Computed values

Task: estimate the r²SCAN result for 2H-LiTaS2 (P63/mmc, hexagonal).
Answer: volume 15.7 Å³/atom

Task: estimate the phonons alone in r2SCAN, at 300 K result for ZrCu2Be3 (P6/mmm, hexagonal).
Answer: mean free path of electrons at 300 K in r2SCAN 9.3 nm